Computed values

We ran a collision-limit estimate on PBE0-D3(BJ) on the gas-phase reaction InH3(py) → InH3 + pyridine (py: pyridine) (remark: not checked against measurements) and found that its log10(k∞,max/s⁻¹) at 200 °C is 8.4, its log10(k∞,max/s⁻¹) at 300 °C is 9.9 and its log10(k∞,max/s⁻¹) at 400 °C is 11.0.
We ran r2SCAN-D4//ωB97X-D3(BJ) on gas-phase GaF3(C2H4) fragmenting into GaF2(C2H4) and atomic fluorine (remark: not checked against measurements) and found that its BDE at 0 K is 5.08 eV.
We ran GGA-PBEsol on a substitutional platinum dopant in hexagonal close-packed Ru (remark: this method missed its lab check) and found that its formation energy change ΔE_form for a -1.5% hydrostatic change in cell volume is 50 meV, its formation energy change ΔE_form for a +1.5% hydrostatic change in cell volume is -48 meV, its strain-induced change in formation energy, (001) biaxial strain of -2% is 83 meV, its strain-induced change in formation energy, (001) biaxial strain of +2% is -72 meV, its ΔEf at -1% strain under uniaxial stress along [100] is 14 meV and its ΔEf at +1% strain under uniaxial stress along [100] is -14 meV.
We ran r2SCAN+rVV10 on wurtzite AlN with 16.7% B on the cation sublattice ((0001) film, biaxial strain ε = -1%, one Al40B8N48 quasirandom cell, lowest-lying unconstrained +P to −P path found, 48 f.u.) (remark: not checked against measurements) and found that its polarization switching barrier is 84.2 meV per formula unit.
We ran r²SCAN on SiC (space group P63mc) (4H polytype, in tension along [2-1-13], other stresses relaxed) and found that its lateral strain ε_lat parallel to [01-10] at 1% axial extension is -0.1 %, its lateral strain ε_lat parallel to [01-10] at 2.5% axial extension is -0.2 %, its lateral strain ε_lat parallel to [01-10] at 5% axial extension is -0.3 %, its lateral strain ε_lat parallel to [01-10] at 7.5% axial extension is -0.4 %, its lateral strain ε_lat parallel to [01-10] at 10% axial extension is -0.4 % and its lateral strain ε_lat parallel to [01-10] at 12.5% axial extension is -0.4 %.
When PtSn4 (space group Ccce, #68) (r2SCAN-relaxed structure, c < a < b) is calculated with LAK + Boltzmann transport with a constant mean free path (remark: not checked against measurements), the Δρ⊥/ρ0 (orbital, averaged over three axes, Bλ = 100 T·nm) is 5.3 %, the Δρ⊥/ρ0 (orbital, averaged over three axes, Bλ = 1000 T·nm) is 140 %, the orbital LMR at B × MFP = 100 T nm (mean of three axes) is 1.7 % and the orbital LMR at B × MFP = 1000 T nm (mean of three axes) is 23 %.
When the gas-phase reaction Ti(CH3)2Cp2 → Ti(CH2)Cp2 + CH4 is calculated with transition-state theory on r2SCAN-D4//PBE0-D3(BJ) with Lindemann falloff (remark: the same calculation in ωB97M-V missed its lab check on main-group rates), the log10 of the rate constant in s⁻¹ at 300 °C in 100 Pa of N2 is 1.3.
When the reaction O-H* + Hf(MeCp)2Me(OMe) → O-Hf(MeCp)2Me* + MeOH (Hf(MeCp)2Me(OMe) = methoxo(methyl)bis(methylcyclopentadienyl)hafnium) at a full inhibitor layer of acetylacetone (enol) (bound by Hacac + OH* → C5H7O2* + H2O; 3.3 per nm²) on a-HfO2 with an OH site density of 6.7 sites/nm² (cell footprint 1.19 nm², gas pressure set to 10 Pa) is calculated with transition-state theory on optB88-vdW//r2SCAN+rVV10 (remark: not checked against measurements; a higher saddle may lie on the way; a lower path may exist; a spectator ligand has slipped on or left its metal; a surface atom is drawn up, over an unknown barrier; an unconfirmed saddle; one patch of a glass that a learned potential made; with estimated vibrations), the log10(r_net / s⁻¹) per site at 150 °C, competing reactions neglected is -30.4, the log10(r_net / s⁻¹) per site at 250 °C, competing reactions neglected is -25.2 and the log10(r_net / s⁻¹) per site at 350 °C, competing reactions neglected is -21.8.
We ran r²SCAN on a Ga atom (bonded to 5 O; 3.91 Å from the defect) at an O vacancy (charge 0; the missing O was bonded to 2 In, 1 Ga and 1 Zn; nearest metals In at 2.0 Å, In at 2.1 Å, Ga at 2.4 Å, Zn at 2.4 Å and In at 3.2 Å) in non-crystalline InGaZnO4 (remark: not checked against measurements; a learned potential made the glass; with the core hole its sign may differ) and found that its ΔEB(Ga 1s, initial state) with respect to the pristine-film Ga average is -0.16 eV and its initial-state Ga 1s core-level shift (CLS) from the same atom's binding energy in the pristine structure is -0.11 eV.
When the gas-phase dissociative electron attachment e⁻ + nPrOH → CH2CH2OH⁻ + CH3 (parent molecule: 1-propanol) is calculated with CCSD(T)//ωB97X-D3(BJ) (remark: not checked against measurements), the thermochemical threshold at 0 K is 3.13 eV.
We ran HSE06 ΔSCF on r2SCAN+rVV10 geometries on a surface N atom (bonded to 2 Si, and to Hf of the adsorbate; 1.5 Å below the adsorbate-free surface's top heavy atom) beside the adsorbed product of the step Hf-N-H* + SiH2Cl2 → Hf-N-SiH2Cl* + HCl (earlier: HfCl4 binds at N-H and loses Cl as HCl, then NH3 replaces the grafted group's Cl with NH2, releasing HCl (three times)) on β-Si3N4(0001) with 6.0 NH2 and 6.0 NH per nm² (coverage 0.67 per nm²) (remark: its lab check passed, but had no case like this; the product may have lower forms) and found that its BE(N 1s) relative to E_vac of the surface prior to adsorption (single-line experimental calibration) is 399.70 eV and its XPS chemical shift of N 1s from the substrate component is -0.74 eV.
We ran LDA on r2SCAN+rVV10 geometries on a slab model of the orthorhombic Pca21 Hf0.5Zr0.5O2 (011) surface (free-standing, 8 cation layers) (polar axis along c, alternating Hf and Zr planes, 2 H2O adsorbed per 37 Å² surface cell on each side) (remark: not checked against measurements) and found that its energy of the parent bulk crystal relative to the bulk monoclinic (P21/c) phase is 43.3 meV per cation.
When substitutional indium on an tungsten site in a-W2N (avg. over sites) is calculated with r²SCAN (remark: a learned potential made the glass), the Bader effective charge of In, positive for electron loss is 0.12 e, the Bader volume of In is 16.2 Å3, the magnetic moment of In is 0.0 μB and the nearest-neighbour distance from In is 2.58 Å.
We ran GGA-PBEsol on diffusion of the Si self-interstitial along the coincidence interface of tetragonal WSi2(110) with Si-terminated 3C-SiC(111) (4:9 coincidence cell, rotation angle 0.2°, SiC strained by -1.7% and -2.5%) (remark: the same calculation in r2SCAN missed its lab check; an idealized interface) and found that its diffusion barrier along [-111] is 1.02 eV, its in-plane migration barrier perpendicular to [-111] is 1.02 eV, its lowest-direction migration energy relative to bulk is 0.58 eV and its migration barrier in the easiest direction minus the bulk's, plus the segregation energy is -3.32 eV.
We ran r2SCAN on HSE06 geometries on a carbon-for-aluminum substitution in 2H-AlN (charge 0, spin 1/2, about Cs symmetry, nucleus: Al with 4 N at 1.87 to 1.94 Å, 2.62 Å from the atom with the most spin, mean of 2 alike) and found that its aluminum-27 nuclear quadrupole coupling eQV_zz/h is 3.73 MHz and its net unpaired spin inside the atomic Voronoi polyhedron is 0.026 electrons.
We ran rev-vdW-DF2 on Ti in place of one N atom 4.8 Å below the N-terminated ε-TaN(10-11) surface (Ti moves off-site on relaxation) (remark: this method missed its lab check on pure metals; metastable, as a structure with a displaced host atom lies over 1 eV lower) and found that its substitution energy (Ti taken from solid Ti, N returned to gaseous NH3 minus 3/2 H2) is 8.42 eV.